At the Meep, on r²SCAN level, CuHfSi (Pnma) (gap: HSE06, wavelength: 248, period: 100, width: 30, height: 150) shows an extinction ratio of the wire-grid polarizer at 248 nm of 35.6 dB and a TM transmittance of the wire grid at 248 nm of 44 %.